Computed values

According to DFT (PBEsol), amorphous-phase Ta45Ti30N25 (melt-quench model) (remark: a learned potential made the glass) has a closest N···N contact of 2.47 Å, a d_min(N–Ti) of 1.93 Å, a d_min(N–Ta) of 1.98 Å, a closest Ti···Ti contact of 2.55 Å, a d_min(Ti–Ta) of 2.39 Å and a closest Ta···Ta contact of 2.57 Å.
At the DFT (PBEsol) level, amorphous-phase Mo36Si54N10 (melt-quench model) (remark: a learned potential made the glass) shows a closest N···N contact of 2.43 Å, a d_min(N–Mo) of 1.92 Å, a d_min(N–Si) of 1.70 Å, a closest Mo···Mo contact of 2.48 Å, a d_min(Mo–Si) of 2.33 Å and a closest Si···Si contact of 2.31 Å.
At the DFT (PBEsol) level, amorphous-phase Ru72Ta18N10 (melt-quench model) (remark: a learned potential made the glass) shows a closest N···N contact of 2.64 Å, a d_min(N–Ta) of 1.95 Å, a d_min(N–Ru) of 1.91 Å, a closest Ta···Ta contact of 2.83 Å, a d_min(Ta–Ru) of 2.40 Å and a closest Ru···Ru contact of 2.36 Å.
According to DFT (PBEsol), amorphous-phase Mo45Si30N25 (melt-quench model) (remark: a learned potential made the glass) has a closest N···N contact of 2.44 Å, a d_min(N–Si) of 1.68 Å, a d_min(N–Mo) of 1.93 Å, a closest Si···Si contact of 2.32 Å, a d_min(Si–Mo) of 2.36 Å and a closest Mo···Mo contact of 2.41 Å.
According to DFT (PBEsol), amorphous Ta72Al18N10 (melt-quenched) (remark: a learned potential made the glass) has a closest N···N contact of 2.91 Å, a d_min(N–Al) of 1.95 Å, a d_min(N–Ta) of 1.99 Å, a closest Al···Al contact of 2.50 Å, a d_min(Al–Ta) of 2.51 Å and a closest Ta···Ta contact of 2.52 Å.